Calculations on LiCu3SeS (space group P21/m) with r2SCAN yield a calculated density of 4.39 g/cc and an E<sub>coh</sub> of 3.56 eV per atom.
Calculations on FeNaGeF<sub>7</sub> (space group Imma, No. 74) (element: Na) with r2SCAN yield an energy above the convex hull with all sodium removed of -3 meV per atom.
With r2SCAN, we obtain for thallium magnesium trichloride (space group Pnma, No. 62) a formation energy of -1.78 eV per atom.
With r2SCAN, we obtain for Na3Ni2O5 (space group C2/m) an average volume per atom of 10.0 Å3/atom.
Calculations on CrCoCsCl<sub>6</sub> (space group F-43m, No. 216) with r2SCAN yield a net magnetic moment μ of 0.67 μB per atom.
Calculations on GaMgLa (space group P-62m, No. 189) with r2SCAN yield a net magnetic moment μ of 0.00 μB per atom.
With r2SCAN, we obtain for W<sub>7</sub>Fe<sub>3</sub>N<sub>12</sub> (space group C2/m, No. 12) (remark: the magnetic order is undecided) a largest atomic magnetic moment of 3.38 Bohr magnetons, a μ<sub>0M</sub> of 0.61 T and an absolute DOS spin polarization at E<sub>F</sub> of 80 %.
Calculations on ZrNH (space group F-43m) (compare: mixture) with PBEsol yield a GGA-PBEsol atomic volume of 10.26 Å3/atom and an E<sub>f</sub> (PBEsol) of -1.216 eV per atom.
Calculations on lithium cesium tungstate (space group I-4, No. 82) with PBE yield a calculated density of 4.03 g/cc, an E<sub>hull</sub> (compound itself excluded from the hull) of 65 meV per atom and an E<sub>coh</sub> of 5.55 eV per atom.
With r2SCAN+U, with Eu²⁺ and U = 5 eV, we obtain for BeEuSiO<sub>4</sub> (space group P6<sub>3</sub>, No. 173) an E<sub>g</sub> (r2SCAN+U, 4f electrons included) of 2.75 eV.
With r2SCAN+rVV10, we obtain for Cs5U2S4ICl8 (space group Immm) a formation energy of -2.00 eV per atom.
Calculations on barium nickel tungstate (space group I4/mmm, No. 139) (no spin) with r2SCAN+U yield a calculated density of 7.52 g/cc.